DFT results

At the r2SCAN meta-GGA level, Ta5W3 (space group R32) (+2% uniaxial deformation along [0001]) shows a DOS within ~0.2 eV of EF of 1.017 states/eV per atom.